Computed values

[transition-state theory on r2SCAN+rVV10 (no better than guessing on published processes)] pair of bare Ru(0001) and, as its reference, amorphous SiO2 with 4.1 OH/nm², initial uptake of tricarbonyl(trimethylenemethane)ruthenium after the inhibitor trimethoxy(propyl)silane (100 Pa; a layer with a one-molecule gap in each cell wherever it stays), precursor at 10 Pa (remark: this method missed its lab check on sticking probabilities; first steps on ideal surfaces, not a film's selectivity; one patch of a glass that a learned potential made; the reference surface relaxed to a lower form; the slab has a lower form; this approach missed its lab check on selectivity; uptake on Ru(0001) may be too high): log10 of the ratio of the uptake rate on Ru(0001) to that on SiO2 at 150 °C = 7.6
[ωB97X-D3(BJ)] gaseous MoF(NH2)⁻, quartet, anion of: amidofluoromolybdenum (remark: a ground state's spin is unsure): R_Mo–F = 1.961 Å, R_Mo–N = 1.977 Å, angle subtended at Mo by F and N = 158 °
[RPBE on r2SCAN geometries] TiAl3 (space group I4/mmm), Mg on Ti's site, rich limits set by the pure elements or spontaneous vacancies, ignoring other compounds (remark: not checked against measurements): E_sol(Mg), Ti-rich, μ_Mg = E_bulk(Mg) = 1.98 eV, E_sol(Mg), Al-rich, μ_Mg = E_bulk(Mg) = 0.43 eV
[r2SCAN+rVV10] (Sc + P)-doped rutile TiO2 (8-f.u. cell, Ti sites substituted with 1 Sc and 1 P), lowest arrangement found, stress-free, space group Cm, the ideal rutile cell's axes a ≤ b (remark: not checked against measurements): unit cell parameter a = 4.598 Å, unit-cell dimension b = 4.598 Å, c lattice parameter = 2.941 Å, formula unit volume Vfu = 31.07 Å³, max. cell-angle deviation from 90° = 2.1 °